Computed values

Compound  Space group  Case  Theory  Remark  Result
Ag(111) + 27.8 F/nm² (adsorbed on the bare surface)  -  removal of one surface atom as Ag(g), 0.86 nm² slab cell  RPBE//r2SCAN+rVV10  not checked against measurements; a rebuilt layer, which a real surface needn't reach; an upper bound  energy required for removal at the least strongly held site found, any ligands being taken from the surface 1.93 eV
OH-terminated β-Ga2O3(010) with 5.8 terminal and 5.8 bridging hydroxyls per nm²  -  F atom (in F5W; bonded to W) of the adsorbed product of the step O-H* + WF6 → O-WF5* + HF, coverage 0.73 × 10¹⁴ cm⁻²  r2SCAN ΔSCF on r2SCAN+rVV10 geometries  not checked against measurements; the product may have lower forms; less sure, as electrons probably drifted into a level that the hole pulls down  ΔBE(F 1s) vs. F bonded to W in WF6(g) -3.32 eV; final-state term of ΔBE(F 1s) vs. gas-phase WF6 (reference F bonded to W) -1.07 eV
bare Ir(111)  -  ordered monolayer of the phosphonic acid C10H6F17O3P (R-PO(OH)2 → RPO3H* + ½ H2, R = 1H,1H,2H,2H-perfluorodecyl), 2.62 molecules per nm², 1 per cell  rev-vdW-DF2  not checked against measurements  surface work function prior to functionalisation 5.79 eV
2H-aluminium nitride  -  S–B defect pair (SN–BAl), charge 0, spin 1/2, about Cs symmetry, nucleus: S with 3 Al at 2.18 to 2.21 Å, part of the defect, 2.52 Å from the atom with the most spin  r2SCAN on HSE06 geometries  this charge is never the stable one; the isotropic part lacks core polarization  isotropic component of the sulfur-33 hyperfine interaction 1.37 MHz; ³³S anisotropic hf interaction constant b (A_parallel = a_iso + 2b) 0.17 MHz
α-quartz silicon(IV) oxide  P3_221  Zr–S defect pair (ZrSi–SO), spin state with total moment 1 μB for defect charge -1 and 0 μB for defect charge -2  DD-r2SCAN  it has rearranged away from the named sites; a lower electronic state was found; one vibration describes it poorly; such values missed their lab check  S (q = -1, from the q = -2 geometry) 120; effective vibrational energy ħΩ of the charge -1 state along the -1/-2 configuration coordinate 20 meV; S (q = -2, from the q = -1 geometry) 80; effective vibrational energy ħΩ of the charge -2 state along the -1/-2 configuration coordinate 27 meV; emission bandwidth at 0 K for hole capture by a center of charge -2 0.62 eV
amorphous ternary oxide containing indium and gallium in a mole ratio of 1 to 5  -  O atom (neighbours Ga at 1.81 Å (which has 4 O), Ga at 1.88 Å (5 O), In at 2.16 Å (5 O); 2.51 Å from the defect) at an O vacancy holding one H (charge -1; as H on metal; the missing O was bonded to 1 In and 2 Ga; nearest metals Ga at 1.3 Å, Ga at 2.0 Å, In at 2.2 Å, Ga at 3.5 Å and Ga at 3.6 Å)  LAK ΔSCF on r2SCAN geometries  not checked against measurements; a learned potential made the glass; metals trap two of the electrons, and in HSE06 such forms are almost never as stable as charge +1; without the cell's charged background, about 0.2 eV higher per unit of positive charge  O 1s binding energy relative to the average for oxygen in the defect-free film -0.51 eV
gas-phase dissociation S(NEt2)2 → S(NEt2) + NEt2  -  -  PBE0-D3(BJ)//ωB97X-D3(BJ)  not checked against measurements  BDE at 0 K 1.86 eV
amorphous Si3N4 surface with 4.3 F/nm² and 4.3 NH/nm²  -  etch step (*N)2(*NH)SiF + HF(g) + H2O(g) → (*N)(*NH)SiF2 + *NH + H2O(g) (HF breaking the Si-N back bond (to *N), with H2O as the proton's relay), reacting Si: initial d(Si-F) = 1.59 Å, d(Si-N) = 1.69, 1.80, 1.84 Å, 1.80 Å bond broken, 1.16 nm² supercell  RPBE//r2SCAN+rVV10  not checked against measurements; a ligand bridges two atoms, which the equation doesn't show; its edge-sharing tetrahedra may be unusually reactive; one patch of a glass that a learned potential made; one site of one small amorphous model; the surface is metastable, as it has a lower form  E(separated products) − E(separated reactants) 0.27 eV
rutile TiO2 with 1 Sr for Ti and 1 O vacancy in 12 formula units  -  lowest arrangement found, stress-free, space group P1  DFT-PBEsol  not checked against measurements; the rutile cell is probably only metastable; the rutile cell is partly reconstructed; the rutile cell can't hold a distortion that may lower it  lowest Γ-point optical phonon frequency (35-atom cell, no LO-TO splitting) 69 cm^-1; ω_max(Γ) (optical modes, 35-atom cell, no LO-TO splitting) 871 cm^-1
a shorted capacitor of polar (Pca21) Hf0.5Zr0.5O2 (111) between Pt(111) electrodes  -  6 cation planes thick, ordered alloy, fcc Pt strained to fit the film, abrupt single-domain model, polarization counted from cubic fluorite, with 1 O removed for each outermost cation at its top interface, polarized away from the top interface  RPBE on r2SCAN+rVV10 geometries  not checked against measurements; an electrode reconstructed in the reference capacitor  top-contact Schottky barrier for electrons minus that of the stoichiometric contact -0.69 eV
amorphous InGaZnO4 quenched at 3 K/ps  -  O atom (neighbours Zn at 1.96 Å (which has 5 O), Zn at 2.01 Å (4 O), Zn at 2.09 Å (4 O), In at 2.13 Å (5 O)), quenched structure 7, no defects, broadening of 1 eV, energy axis shifted so the ZnO peak matches experiment  LAK with a full core hole on r2SCAN geometries  such values missed their lab check; a learned potential made the glass  O K-edge absorption threshold (taken at a cross-section of 0.25 Mb) 532.05 eV; center of mass of the O K-edge XAS spectrum between 528 and 548 eV 538.31 eV; 1st peak energy in O K-XANES (of 4 peaks) 534.3 eV; position of the 2nd of 4 oxygen K-edge absorption peaks 537.6 eV; energy position of peak 3 of 4 in the O K-edge absorption spectrum 540.3 eV; O K-edge XAS peak position (4th of 4 peaks) 545.6 eV
hydroxylated, reconstructed tetragonal SrTiO3(001) with a SrO termination, twofold Sr-bridging OH and lattice OH, following replacement of 3.3 OH per nm² by F  -  reaction OH(surface) + HF(g) → F(surface) + H2O(g), 1.21 nm² slab cell  rev-vdW-DF2//r2SCAN+rVV10  not checked against measurements  integral reaction energy at this coverage, averaged from zero coverage -0.73 eV; mean differential reaction energy over the coverage step from 1.7 per nm² to this coverage -0.72 eV